* TiO₂/ZrO₂ superlattice (rutile phase, (100) stacking), 1 and 1 cation planes in turn, stress-free, space group Cmc21, the ideal rutile cell's axes: PBEsol (remark: not checked against measurements; the cell is polar, so this may be a frozen ferroelectric's response; undoped rutile TiO2 comes out much too soft) ionic polarization P_ion (nominal charges) 23.5 μC/cm²
* perovskite phase of PbTiO₃, P4mm film in (001) orientation, strained -2% along both in-plane directions, a ≤ b in the pseudocubic basis: PBEsol (remark: not checked against measurements; the cell is polar, so this may be a frozen ferroelectric's response) ionic polarization P_ion (nominal charges) 54.2 μC/cm²
* rutile TiO₂ supercell (16 formula units) containing 1 interstitial H plus 1 Y substituting for Ti, lowest-energy configuration in the search, zero-stress geometry, symmetry P1, a ≤ b along the parent rutile axes: PBEsol (remark: not checked against measurements; the rutile cell can't hold a distortion that may lower it; the cell is polar, so this may be a frozen ferroelectric's response; undoped rutile TiO2 comes out much too soft; includes local shifts around the defects) ionic polarization P_ion (nominal charges) 9.8 μC/cm²
* TiO₂/SnO₂ superlattice (rutile phase, (100) stacking), 5 cation planes alternating with 1, zero external stress, symmetry P2/m, a, b, c directions of undistorted rutile: LDA (remark: not checked against measurements; the rutile cell can't hold a distortion that may lower it; functionals disagree on whether it's polar; undoped rutile TiO2 comes out much too soft) ionic polarization P_ion (nominal charges) 0.0 μC/cm²
* oxygen-deficient Al-doped rutile TiO₂ (2 Ti-site Al and 1 O vacancy in 8 f.u.), most stable configuration found, (110)-oriented film coherently strained on MoO₂, P1 symmetry, ideal rutile axes with a ≤ b: PBEsol (remark: not checked against measurements; the cell is polar, so this may be a frozen ferroelectric's response; undoped rutile TiO2 comes out much too soft; includes local shifts around the defects) ionic polarization P_ion (nominal charges) 11.6 μC/cm²
* TiO₂/GeO₂ superlattice (rutile phase, (110) stacking), 1 and 1 cation planes in turn, stress-free, space group Pmm2, the ideal rutile cell's axes a ≤ b: PBEsol (remark: not checked against measurements; functionals disagree on whether it's polar; the cell is polar, so this may be a frozen ferroelectric's response; undoped rutile TiO2 comes out much too soft) ionic polarization P_ion (nominal charges) 3.9 μC/cm²
* perovskite cell of 8 SrTiO₃ units with 1 of its strontium atoms replaced by zinc, stress-free, space group Amm2, pseudocubic axes a ≤ b ≤ c: LDA (remark: not checked against measurements; the cell is polar, so this may be a frozen ferroelectric's response; omits the quantum motion that keeps real SrTiO3 non-polar; includes local shifts around the defects) ionic polarization P_ion (nominal charges) 27.6 μC/cm²
* Sr₃Hf₂O₇ (Ruddlesden-Popper), (001) film at +2% biaxial strain, space group Cmc21, the ideal Ruddlesden-Popper cell's axes a ≤ b: r2SCAN+rVV10 (remark: not checked against measurements; the cell is polar, so this may be a frozen ferroelectric's response) ionic polarization P_ion (nominal charges) 5.3 μC/cm²
* anatase TiO2 with 2 Al for Ti and 1 O vacancy in 8 formula units, lowest arrangement found, (101) film at -2% biaxial strain, space group P-1, the ideal anatase cell's axes: PBEsol (remark: not checked against measurements; the anatase cell is partly reconstructed; an anion lies between two sites, so this means little; functionals give different space groups; for one orientation of the dopants; includes local shifts around the defects) ionic polarization P_ion (nominal charges) 0.0 μC/cm²
* perovskite SrTiO3, (110) film at -2% biaxial strain, space group Imma, pseudocubic axes a ≤ b: LDA (remark: not checked against measurements; functionals disagree on whether it's polar; omits the quantum motion that keeps real SrTiO3 non-polar) ionic polarization P_ion (nominal charges) 0.0 μC/cm²
* perovskite cell of 4 SrTiO₃ units with 3 of its strontium atoms replaced by barium, lowest arrangement found, (110) film at +2% biaxial strain, space group Pm, pseudocubic axes a ≤ b: PBEsol (remark: not checked against measurements; for one orientation of the dopants; the cell is polar, so this may be a frozen ferroelectric's response; omits the quantum motion that keeps real SrTiO3 non-polar; includes local shifts around the defects) ionic polarization P_ion (nominal charges) 28.2 μC/cm²
* perovskite-phase SrTiO₃ with 1 nitrogen and 1 fluorine co-substituted for oxygen in every 8 formula units, zero-stress geometry in P1, lowest-energy atomic arrangement found, axes chosen so that apc ≤ bpc ≤ cpc: LDA (remark: not checked against measurements; functionals disagree on how polar it is; the cell is polar, so this may be a frozen ferroelectric's response; its symmetry isn't settled; omits the quantum motion that keeps real SrTiO3 non-polar; includes local shifts around the defects) ionic polarization P_ion (nominal charges) 4.9 μC/cm²